| Formula | Symmetry | Case | Method | Average nearest-neighbour interatomic distance [Å] | Height difference between the highest and lowest nuclei in the film [Å] | Shortest interatomic distance [Å] |
|---|---|---|---|---|---|---|
| Ge2SSe | Cm | (010) surface, 7.7 Å film | PBEsol | 2.483 | 5.780 | 2.414 |